DFT results

- Ca<sub>2</sub>Se<sub>3</sub>Sr (Immm): AFQMC atomisation energy per atom 4.521 eV/atom